First-principles data

| Formula | Case | Method | Result |
|---|---|---|---|
| the transition state of the gas-phase protolysis RhF6 + H2O2 → Rh(OOH)F5 + HF | quartet path | ωB97X-D3(BJ) | length of the Rh-F bond being cleaved 2.99 Å; Mayer bond order (MBO) of the Rh–F bond being broken 0.07; length of the H-O bond being cleaved 1.86 Å; Mayer bond order (MBO) of the H–O bond being broken 0.06; r_Rh–O (forming bond) 2.58 Å; Mayer bond index for the forming Rh-O bond 0.14 |
| homogeneous gas-phase protolytic reaction between RhCl2F and HF producing RhClF2 and HCl | - | ωB97X-D3(BJ) | Rh-F bond length in the first product (bond formed by the reaction) 1.81 Å; MBO of the newly formed Rh–F bond in product 1 0.84; Hirshfeld charge of Rh in the first product 0.65 e; interatomic distance R(H-Cl) of the newly created bond in the second product 1.28 Å; Mayer's bond order for the new hydrogen-chlorine bond in the second-listed product 0.99 |
| the product complex of the gas-phase protolysis RhF6 + (CH3)2NNH2 → Rh(CH3N(CH3)NH)F5 + HF | quartet | ωB97X-D3(BJ) | length of the Rh–F bond that is cleaved in the reaction 3.66 Å; MBO of the Rh–F bond that breaks in the reaction 0.00; length of the H–N bond that is cleaved in the reaction 2.75 Å; MBO of the H–N bond that breaks in the reaction 0.00; Rh-N bond distance (bond that forms during the reaction) 2.07 Å; Mayer bond order of the Rh–N bond formed in the reaction 0.74 |